Computed values

baddeleyite-type hafnium oxide, defect pair of substitutional Y on the Hf site and Cu at an interstitial site, charge +1, spin 1/2, about C1 symmetry, nucleus: Hf with 7 O at 2.05 to 2.23 Å and 1 Cu at 2.55 Å, 2.55 Å from the atom with the most spin / PBEsol on HSE06 geometries / Voronoi atomic spin population ρ: -0.005 electrons
gallium nitride, defect pair of substitutional F on the N site and substitutional Mn on the Ga site, charge +1, spin 5/2, about Cs symmetry, nucleus: Mn with 3 N at 2.02 to 2.03 Å and 1 F at 2.29 Å, part of the defect and with the most spin / HSE06 / Voronoi atomic spin population ρ: 4.591 electrons / s-orbital spin population in the atom's PAW sphere: 0.041 electrons / p-projected spin magnetization within the atom's PAW sphere: 0.064 electrons / integrated d spin density inside the atomic PAW sphere: 4.318 electrons
amorphous HfO<sub>2</sub> on an amorphous InGaZnO<sub>4</sub> substrate, O atom (bonded to 1 H at 0.97 Å, 1 Zn at 2.04 Å and 2 In at 2.12 to 2.32 Å; bonded to the added H; 5.4 Å into the amorphous InGaZnO4 from the interface) at interstitial H (charge +1; 5.8 Å into the amorphous InGaZnO4 from the interface) in a stack / r2SCAN ΔSCF on HSE06 geometries (remark: atoms' shifts narrowly missed their lab check; one small model of the interface) / O 1s chemical shift relative to the same atom in the absence of the defect: 2.64 eV
transfer of one hydrogen atom from CCCHCC* to the surface, leaving CCCCC*, on I-modified CoAl(110) (Al/Co-terminated, 3.3 preadsorbed I/nm²), 0.91 nm² cell / optB88-vdW//rev-vdW-DF2 (remark: the same calculation in rev-vdW-DF2 missed its lab check on clean surfaces' barriers) / barrier height from the adsorbed reactant to the transition state: 2.26 eV / reverse activation energy relative to the separately adsorbed products: 1.59 eV / change in apparent activation energy relative to the clean surface, both measured from the gas phase: 1.35 eV